crystal & space group & case & theory & remark & result \\
\hline
Mg4O9Sb2 & P-3c1, No. 165 & Mg_{Sb} center & r2SCAN with HSE06 band edges & further charges may be stable & unpaired-spin count for q = -1 2; unpaired-spin count for q = -2 1; unpaired-spin count for q = -3 0.00 \\
chalcopyrite AGSe & - & Ga_{Ag} center & r2SCAN+rVV10 with HSE06 band edges & further charges may be stable & unpaired-spin count for q = +2 0.00; unpaired-spin count for q = +1 1; unpaired-spin count for q = 0 0.00 \\
calcium tetraborate & Pmn2_1, No. 31 & N_{O} center, 4b site (0.23, 0.86, 0.66) & r2SCAN with HSE06 band edges & further charges may be stable & unpaired-spin count for q = 0 1; unpaired-spin count for q = -1 0.00 \\
F5HfRb & Cmce, No. 64 & Vac_{F} center, on the 16g position, fractional coordinates 0.14, 0.21, 0.29 & r2SCAN with HSE06 band edges & - & unpaired-spin count for q = +1 0.00; unpaired-spin count for q = 0 1; unpaired-spin count for q = -1 0.00 \\
Rb2Te3 & Pnma, No. 62 & O_{Te} center, Wyckoff site 4c, atomic coordinates 0.24, 0.25, 0.78 & r2SCAN+rVV10 with HSE06 band edges & further charges may be stable & unpaired-spin count for q = +1 1; unpaired-spin count for q = 0 0.00; unpaired-spin count for q = -2 0.00 \\
HfZr3O8 & P1 & interstitial O & r2SCAN with HSE06 band edges & - & unpaired-spin count for q = +2 0.00; unpaired-spin count for q = +1 1; unpaired-spin count for q = 0 0.00; unpaired-spin count for q = -2 0.00 \\
SrAl2GeO6 & C2/c & F on O's site, site 8f at 0.18 0.02 0.08 & r2SCAN with HSE06 band edges & further charges may be stable & unpaired-spin count for q = +1 0.00; unpaired-spin count for q = 0 1 \\
Hf2N2O & P1, No. 1 & N_{O} center, 1a position with (x, y, z) = (0.24, 0.78, 0.74) & r2SCAN with HSE06 band edges & further charges may be stable & unpaired-spin count for q = 0 1; unpaired-spin count for q = -1 0.00 \\
ZnSc2O4 & Fd-3m & interstitial O & r2SCAN with HSE06 band edges & further charges may be stable & unpaired-spin count for q = +1 1; unpaired-spin count for q = 0 0.00; unpaired-spin count for q = -2 0.00 \\
Al7InN8 & Cm, No. 8 & O_{N} center, 4b site (0.03, 0.27, 0.19) & r2SCAN with HSE06 band edges & further charges may be stable & unpaired-spin count for q = +1 0.00; unpaired-spin count for q = 0 1 \\
scheelite-type strontium tungstate & - & W_{i} center & r2SCAN with HSE06 band edges & further charges may be stable & unpaired-spin count for q = +4 0.00; unpaired-spin count for q = +3 1; unpaired-spin count for q = +2 0.00; unpaired-spin count for q = +1 1; unpaired-spin count for q = 0 0.00 \\
Sb3ScTe6 & R-3m, No. 166 & Zr_{Sc} center & r2SCAN+rVV10 with HSE06 band edges & further charges may be stable & unpaired-spin count for q = +1 0.00; unpaired-spin count for q = 0 1 \\
Al4Ba6O15Sc2 & P2/c, No. 13 & Mg_{Al} center, on the 4g position, fractional coordinates 0.25, 0.25, 0.05 & r2SCAN with HSE06 band edges & further charges may be stable & unpaired-spin count for q = 0 1; unpaired-spin count for q = -1 0.00 \\
yttrium gallium garnet (Y3Ga5O12) & - & Y_{i} center & r2SCAN with HSE06 band edges & - & unpaired-spin count for q = +3 0.00; unpaired-spin count for q = +2 1; unpaired-spin count for q = +1 0.00 \\
Ca2Ge3O8 & C2/m, No. 12 & Vac_{Ge} center, Wyckoff site 4h, x = 0, y = 0.26, z = 0.5 & r2SCAN with HSE06 band edges & - & unpaired-spin count for q = -4 0.00 \\
Rb2Pt3S4 & Fmmm & O on S's site & r2SCAN+rVV10 with HSE06 band edges & - & unpaired-spin count for q = +1 1; unpaired-spin count for q = 0 0.00; unpaired-spin count for q = -1 1 \\
Bi2MgO4 & C2/m, No. 12 & Mg_{Bi} center & r2SCAN with HSE06 band edges & - & unpaired-spin count for q = +1 0.00; unpaired-spin count for q = 0 1; unpaired-spin count for q = -1 0.00 \\
BiZn2VO6 & P-1 & V on Zn's site, site 2i at 0.28 0.39 0.67 & r2SCAN with HSE06 band edges & - & unpaired-spin count for q = +3 0.00; unpaired-spin count for q = +2 1; unpaired-spin count for q = +1 2; unpaired-spin count for q = 0 3; unpaired-spin count for q = -1 4 \\
ecandrewsite (zinc metatitanate) & - & N_{O} center & r2SCAN with HSE06 band edges & further charges may be stable & unpaired-spin count for q = +3 0.00; unpaired-spin count for q = 0 1; unpaired-spin count for q = -1 0.00 \\
laurionite-type barium hydroxide iodide & - & N_{O} center & r2SCAN+rVV10 with HSE06 band edges & - & unpaired-spin count for q = +2 1; unpaired-spin count for q = +1 0.00; unpaired-spin count for q = 0 1; unpaired-spin count for q = -1 0.00 \\
Ag2CdSiSe3S & Cm & S vacancy & r2SCAN+rVV10 with HSE06 band edges & - & unpaired-spin count for q = +2 0.00; unpaired-spin count for q = 0 0.00; unpaired-spin count for q = -1 1 \\
Sr3AlSb3 & Cmce & Al vacancy & r2SCAN+rVV10 with HSE06 band edges & further charges may be stable & unpaired-spin count for q = +1 0.00; unpaired-spin count for q = -1 2; unpaired-spin count for q = -2 1; unpaired-spin count for q = -3 0.00 \\
thorium oxyselenide & P4/nmm, No. 129 & Se_{O} center & r2SCAN with HSE06 band edges & - & unpaired-spin count for q = +1 1; unpaired-spin count for q = 0 0.00 \\
KNaS & Pnma, No. 62 & P_{S} center & r2SCAN with HSE06 band edges & - & unpaired-spin count for q = +3 0.00; unpaired-spin count for q = +1 2; unpaired-spin count for q = 0 1; unpaired-spin count for q = -1 0.00 \\
praseodymium oxybromide & P4/nmm, No. 129 & F_{O} center & r2SCAN+rVV10 with HSE06 band edges & further charges may be stable & unpaired-spin count for q = +1 0.00; unpaired-spin count for q = 0 1 \\
tetragonal lanthanum vanadate & - & vanadium self-interstitial & r2SCAN with HSE06 band edges & - & unpaired-spin count for q = +5 0.00; unpaired-spin count for q = +4 1; unpaired-spin count for q = +2 3; unpaired-spin count for q = +1 0.00; unpaired-spin count for q = 0 1 \\
MgMoO4·H2O & P-1, No. 2 & Vac_{H} center, site multiplicity 2, Wyckoff letter i, coordinates 0.42, 0.91, 0.81 & r2SCAN with HSE06 band edges & - & unpaired-spin count for q = +2 1; unpaired-spin count for q = +1 0.00; unpaired-spin count for q = 0 1; unpaired-spin count for q = -1 0.00 \\
tetragonal zircon BiVO4 & I41/amd & F on O's site & r2SCAN with HSE06 band edges & further charges may be stable & unpaired-spin count for q = +1 0.00; unpaired-spin count for q = 0 1 \\
dolomite calcium magnesium carbonate & - & Cl_{O} center & r2SCAN with HSE06 band edges & - & unpaired-spin count for q = +1 0.00; unpaired-spin count for q = 0 1; unpaired-spin count for q = -1 0.00 \\
AlO6SbSn & P-31c, No. 163 & Vac_{Sb} center & r2SCAN with HSE06 band edges & further charges may be stable & unpaired-spin count for q = +3 2; unpaired-spin count for q = +2 1; unpaired-spin count for q = 0 1; unpaired-spin count for q = -1 2; unpaired-spin count for q = -3 2; unpaired-spin count for q = -4 1 \\
alpha-PbO2-type tin dioxide & - & Ga_{Sn} center & r2SCAN with HSE06 band edges & further charges may be stable & unpaired-spin count for q = 0 1; unpaired-spin count for q = -1 0.00 \\
stannite CuZn2InS4 & I-42m & Cu on Zn's site & r2SCAN with HSE06 band edges & - & unpaired-spin count for q = 0 1; unpaired-spin count for q = -1 0.00 \\